- TbDy2Pd (Pnma): PBEsol crystallographic density Dx 9.38 g/cc, N(EF) 1.05 per eV per atom
- uranium hafnium nitride UHf4N5 (R-3m): r²SCAN crystallographic density Dx 13.94 g/cc, energy relative to the most stable decomposition products 14 meV per atom, cohesive energy (E_coh) 7.34 eV/atom, N(EF) 0.35 per eV per atom